Calculated properties

1. Cd$_{2}$SrNa$_{2}$ (No. 139): DFT (r2SCAN) shortest Cd–Cd distance 2.86 Å, Na–Cd nearest-neighbor distance 3.25 Å, Sr–Cd nearest-neighbor distance 3.57 Å
2. ordered Sn$_{0.125}$Ge$_{0.875}$Te (No. 160): r2SCAN+rVV10 Ge–Te nearest-neighbor distance 2.81 Å, Sn–Te nearest-neighbor distance 2.98 Å
3. ZrMnP (Pnma): DFT (r2SCAN) Mn–P nearest-neighbor distance 2.40 Å, Zr–P nearest-neighbor distance 2.67 Å
4. UTeS (No. 62): DFT (r2SCAN) U–S nearest-neighbor distance 2.79 Å, U–Te nearest-neighbor distance 3.22 Å
5. AsTeSe$_{4}$ (No. 12): r2SCAN+rVV10 As–Se nearest-neighbor distance 2.66 Å, Te–Se nearest-neighbor distance 2.77 Å
6. La3YO6 (R-3): DFT (r2SCAN) Y–O nearest-neighbor distance 2.27 Å, La–O nearest-neighbor distance 2.37 Å
7. Si2ON2 (Cmc21): DFT (r2SCAN) Si–O nearest-neighbor distance 1.62 Å, Si–N nearest-neighbor distance 1.72 Å
8. Mg$_{4}$CuO$_{5}$ (No. 139): DFT (r2SCAN) Mg–O nearest-neighbor distance 2.05 Å, Cu–O nearest-neighbor distance 2.08 Å
9. GaV$_{2}$C MAX phase: DFT (r2SCAN) V–C nearest-neighbor distance 2.01 Å, V–Ga nearest-neighbor distance 2.69 Å
10. Bi$_{2}$Hf (No. 69): r2SCAN+rVV10 Hf–Bi nearest-neighbor distance 3.04 Å
11. Nb$_{5}$B$_{6}$ (No. 65): DFT (r2SCAN) shortest B–B distance 1.81 Å, Nb–B nearest-neighbor distance 2.37 Å
12. TaO$_{2}$ (No. 14): DFT (r2SCAN) Ta–O nearest-neighbor distance 1.95 Å
13. rhombohedral WS$_{2}$: r2SCAN+rVV10 W–S nearest-neighbor distance 2.41 Å
14. ordered SrI$_{0.5}$Br$_{1.5}$ (No. 166): r2SCAN+rVV10 Sr–Br nearest-neighbor distance 3.05 Å, Sr–I nearest-neighbor distance 3.27 Å
15. α-SnS (No. 62): r2SCAN+rVV10 Sn–S nearest-neighbor distance 2.64 Å
16. Cr$_{2}$SiO$_{4}$ (No. 70): r2SCAN+U Si–O nearest-neighbor distance 1.63 Å, Cr–O nearest-neighbor distance 2.00 Å